DFT results

Mg<sub>3</sub>Hf<sub>2</sub>Zr<sub>2</sub> (space group Cmmm, #65)
functional: r²SCAN
average Bader charge of Mg: 0.14 e
average Bader charge of Hf: -0.16 e
average Bader charge of Zr: 0.01 e

Ti<sub>5</sub>Nb<sub>3</sub> (space group Pmm2, #25)
functional: r²SCAN
average Bader charge of Ti: 0.45 e
average Bader charge of Nb: -0.76 e

C<sub>7</sub>H<sub>8</sub>N<sub>4</sub> (space group P2<sub>1</sub>2<sub>1</sub>2, #18)
functional: r2SCAN+rVV10
average Bader charge of C: 0.62 e
average Bader charge of H: 0.11 e
average Bader charge of N: -1.30 e

Li<sub>3</sub>AlSiO<sub>5</sub> (space group Pna2<sub>1</sub>, #33)
functional: r²SCAN
average Bader charge of Li: 0.90 e
average Bader charge of Al: 2.56 e
average Bader charge of Si: 3.30 e
average Bader charge of O: -1.71 e

MnNi<sub>4</sub>Au (space group F-43m, #216)
functional: r²SCAN
average Bader charge of Mn: 0.93 e
average Bader charge of Ni: -0.09 e
average Bader charge of Au: -0.56 e

CsBrCl (space group I4/mmm, #139)
functional: r2SCAN+rVV10
average Bader charge of Cs: 0.86 e
average Bader charge of Br: -0.16 e
average Bader charge of Cl: -0.70 e

Ag<sub>3</sub>Ga<sub>6</sub>Al (space group P-3m1, #164)
functional: r²SCAN
average Bader charge of Ag: -0.16 e
average Bader charge of Ga: -0.07 e
average Bader charge of Al: 0.90 e

LaNbSi (space group P4/nmm, #129)
functional: r²SCAN
average Bader charge of La: 1.13 e
average Bader charge of Nb: 0.53 e
average Bader charge of Si: -1.67 e

CrNi<sub>15</sub>Sb<sub>4</sub> (space group P4/mmm, #123)
functional: r²SCAN
average Bader charge of Cr: 0.85 e
average Bader charge of Ni: -0.14 e
average Bader charge of Sb: 0.32 e

BaAu2Ga2Sn (space group P-3m1)
functional: r²SCAN
average Bader charge of Ba: 1.27 e
average Bader charge of Au: -1.00 e
average Bader charge of Ga: 0.16 e
average Bader charge of Sn: 0.41 e

ordered Cd<sub>0.2</sub>Zn<sub>0.8</sub>Se (space group R3m, #160)
functional: r²SCAN
average Bader charge of Cd: 0.79 e
average Bader charge of Zn: 0.84 e
average Bader charge of Se: -0.83 e

C20H28CoNa2O26 (space group P-1)
functional: r2SCAN+U+rVV10
average Bader charge of Na: 0.91 e
average Bader charge of Co: 1.49 e
average Bader charge of H: 0.57 e
average Bader charge of C: 0.68 e
average Bader charge of O: -1.26 e

BaAu<sub>2</sub>F<sub>8</sub> (space group I422, #97)
functional: r²SCAN
average Bader charge of Ba: 1.78 e
average Bader charge of Au: 1.56 e
average Bader charge of F: -0.61 e

IrSbBr6 (space group C2)
functional: r2SCAN+rVV10
average Bader charge of Ir: 0.70 e
average Bader charge of Sb: 1.40 e
average Bader charge of Br: -0.35 e

Cu<sub>2</sub>Co<sub>3</sub>O<sub>8</sub> (space group P-1, #2)
functional: r2SCAN+U
average Bader charge of Cu: 1.40 e
average Bader charge of Co: 1.57 e
average Bader charge of O: -0.94 e

Ag2Ta2O7 (space group Fd-3m)
functional: r²SCAN
average Bader charge of Ag: 1.05 e
average Bader charge of Ta: 3.08 e
average Bader charge of O: -1.18 e

FeRh2Ir (space group Cm)
functional: r²SCAN
average Bader charge of Fe: 0.72 e
average Bader charge of Rh: -0.17 e
average Bader charge of Ir: -0.38 e

Y<sub>5</sub>Pt<sub>2</sub>In (space group I4/mcm, #140)
functional: r²SCAN
average Bader charge of Y: 1.47 e
average Bader charge of Pt: -2.45 e
average Bader charge of In: -2.40 e

AgF (space group Pm-3m)
functional: r²SCAN
average Bader charge of Ag: 0.73 e
average Bader charge of F: -0.73 e

CuCrTe4 (space group C2/m)
functional: r2SCAN+rVV10
average Bader charge of Cu: 0.20 e
average Bader charge of Cr: 0.96 e
average Bader charge of Te: -0.29 e

Ba<sub>3</sub>Sr<sub>2</sub>Pd<sub>3</sub> (space group Cm, #8)
functional: r²SCAN
average Bader charge of Ba: 1.03 e
average Bader charge of Sr: 1.07 e
average Bader charge of Pd: -1.75 e

Y<sub>2</sub>Mg<sub>2</sub>Ru (space group I4/mmm, #139)
functional: r²SCAN
average Bader charge of Y: 1.37 e
average Bader charge of Mg: -0.27 e
average Bader charge of Ru: -2.20 e

Zr<sub>2</sub>TiIn (space group C2/m, #12)
functional: r²SCAN
average Bader charge of Zr: 0.56 e
average Bader charge of Ti: 0.35 e
average Bader charge of In: -1.47 e

CrFe<sub>4</sub>Ir (space group F-43m, #216)
functional: r²SCAN
average Bader charge of Cr: 0.85 e
average Bader charge of Fe: 0.08 e
average Bader charge of Ir: -1.18 e

CsTlTiSe<sub>3</sub> (space group C2/m, #12)
functional: r2SCAN+rVV10
average Bader charge of Cs: 0.81 e
average Bader charge of Tl: 0.55 e
average Bader charge of Ti: 1.66 e
average Bader charge of Se: -1.01 e

Sr<sub>6</sub>Bi<sub>2</sub>O<sub>11</sub> (space group P1, #1)
functional: r²SCAN
average Bader charge of Sr: 1.61 e
average Bader charge of Bi: 2.47 e
average Bader charge of O: -1.33 e

Ni<sub>2</sub>PtAl (space group I-4m2, #119)
functional: r²SCAN
average Bader charge of Ni: -0.15 e
average Bader charge of Pt: -1.79 e
average Bader charge of Al: 2.09 e

Sr2PtAlO6 (space group R-3m)
functional: r²SCAN
average Bader charge of Sr: 1.66 e
average Bader charge of Pt: 1.70 e
average Bader charge of Al: 2.59 e
average Bader charge of O: -1.27 e

Co<sub>21</sub>Sn<sub>2</sub>B<sub>6</sub> (space group Fm-3m, #225)
functional: r²SCAN
average Bader charge of Co: 0.08 e
average Bader charge of Sn: 0.63 e
average Bader charge of B: -0.51 e

LaY<sub>2</sub>AlN (space group P4/mmm, #123)
functional: r²SCAN
average Bader charge of La: 1.21 e
average Bader charge of Y: 1.47 e
average Bader charge of Al: -2.13 e
average Bader charge of N: -2.02 e

YGeSbO5 (space group Pbca)
functional: r²SCAN
average Bader charge of Y: 2.30 e
average Bader charge of Ge: 2.46 e
average Bader charge of Sb: 1.99 e
average Bader charge of O: -1.35 e

Ag<sub>7</sub>Sb (space group Fm-3m, #225)
functional: r²SCAN
average Bader charge of Ag: -0.01 e
average Bader charge of Sb: 0.09 e